We ran HSE06 hybrid DFT on phenacite-type Ge3N4 ((11-20) biaxial strain, ε∥ = +3%, ε⊥ = 0) and found that its average distance from each atom to its closest neighbor is 1.862 angstrom, its shortest Ge nearest-neighbour distance is 1.855 angstrom and its maximum first-shell Ge–neighbour separation r_max is 1.880 angstrom.
When LaCdPS in R-3m (shear strain of +1.8% between the [0001] and [1-100] directions) is calculated with r2SCAN meta-GGA, the average distance from each atom to its closest neighbor is 2.735 angstrom, the shortest P nearest-neighbour distance is 2.706 angstrom and the maximum first-shell P–neighbour separation r_max is 2.746 angstrom.
We ran GGA-PBEsol on Cs2RbMnO4 (cesium rubidium manganese oxide) in Imm2 (up-up-down magnetic order) and found that its average distance from each atom to its closest neighbor is 2.099 angstrom.
We ran r2SCAN meta-GGA on the Pt-Au-Ag compound PtAuAg10 in Cm (+1.6% uniaxial deformation along [010], cell otherwise fixed) and found that its average distance from each atom to its closest neighbor is 2.867 angstrom, its shortest Au nearest-neighbour distance is 2.874 angstrom and its maximum first-shell Au–neighbour separation r_max is 2.940 angstrom.
We ran r2SCAN meta-GGA on Mn3AuN in P-4m2 (+3% biaxial strain in the (110) plane, other dimensions held) and found that its average distance from each atom to its closest neighbor is 2.218 angstrom, its shortest Au nearest-neighbour distance is 2.869 angstrom and its maximum first-shell Au–neighbour separation r_max is 2.967 angstrom.
We ran r2SCAN meta-GGA on Y2Pt6Al in C2/m (+1.5% biaxial strain in the (001) plane, other dimensions held) and found that its average distance from each atom to its closest neighbor is 2.605 angstrom, its shortest Y nearest-neighbour distance is 2.993 angstrom and its maximum first-shell Y–neighbour separation r_max is 3.707 angstrom.
We ran GGA-PBEsol on CsTlCd2Sb2 in P-3m1 (on the lattice of CsTlZn2Sb2) and found that its average distance from each atom to its closest neighbor is 2.964 angstrom and its average distance from the Cd site to its 3 nearest neighbors is 2.687 angstrom.
We ran HSE06+D3 on O1-NiO2 in P-3m1 (+2.25% shear strain between [11-20] and [1-100]) and found that its average distance from each atom to its closest neighbor is 1.840 angstrom, its shortest Ni nearest-neighbour distance is 1.840 angstrom and its maximum first-shell Ni–neighbour separation r_max is 1.853 angstrom.
When SrCaAg2AsP in P-3m1 (+3% biaxial strain in the (0001) plane, other dimensions held) is calculated with HSE06 hybrid DFT, the average distance from each atom to its closest neighbor is 2.861 angstrom, the shortest Sr nearest-neighbour distance is 3.355 angstrom and the maximum first-shell Sr–neighbour separation r_max is 3.443 angstrom.
We ran GGA-PBEsol on the Ti-Ir compound TiIr2 in I41/amd (keeping the TiCo2 lattice) and found that its average distance from each atom to its closest neighbor is 2.487 angstrom and its average distance from the Ir site to its 12 nearest neighbors is 2.528 angstrom.
When VCrB2 (vanadium chromium boride) in Amm2 (keeping the TiVB2 lattice) is calculated with r2SCAN meta-GGA, the average distance from each atom to its closest neighbor is 2.047 angstrom and the average distance from the Cr site to its 7 nearest neighbors is 2.309 angstrom.
We ran r²SCAN+rVV10 on Ba2CoO2Cl2 in I4/mmm (on the lattice of Sr2CoO2Cl2) and found that its average distance from each atom to its closest neighbor is 2.407 angstrom and its average distance from the Ba site to its 4 nearest neighbors is 2.647 angstrom.